Simulation summary

When a surface Hf atom (bonded to 6 O, and to N of the adsorbate; 1.2 Å below the adsorbate-free surface's top heavy atom) beside reacted SiH2(NHtBu)2 (split into C4H12NSi (on Hf and O) and C4H10N (on Hf)) on clean monoclinic HfO2(-111) surface (adsorption density 0.76 nm⁻²) is calculated with r²SCAN ΔSCF on r²SCAN+rVV10 geometries (remark: its lab check passed, but had no case like this; other products may be lower; less sure for a transition metal in a compound), the Hf 4f7/2 relative binding energy (substrate line set to zero) is -0.44 eV, the Hf 4f7/2 core-level shift excluding final-state screening, relative to the same line of the substrate is -0.44 eV and the final-state relaxation term in BE(Hf 4f7/2) − BE(substrate Hf 4f7/2) is 0.00 eV.

When a Hf atom (in C6H20Hf2N3O3; bonded to 2 O and 3 N) of the adsorbed product of the step Hf-O-H* + Hf(NMe2)4 → Hf-O-Hf(NMe2)3* + HNMe2 (earlier: HfCl4 binds at O-H and loses Cl as HCl, then H2O replaces the grafted group's Cl with OH, releasing HCl (three times)) on low-cristobalite SiO2 (101) facet terminated by single silanols at 4.9/nm² (adsorption density 0.61 nm⁻²) is calculated with r²SCAN ΔSCF on r²SCAN+rVV10 geometries (remark: not checked against measurements; the product may have lower forms; less sure for a transition metal in a compound), the Hf 4f7/2 core-level shift referenced to Hf bound to 4 N in gaseous TDMAH is 0.54 eV, the initial-state part of the Hf 4f7/2 shift (relative to Hf bonded to 4 N in gaseous Hf(NMe2)4) is 1.02 eV and the final-state (screening) part of the Hf 4f7/2 shift (relative to Hf bonded to 4 N in gaseous Hf(NMe2)4) is -0.48 eV.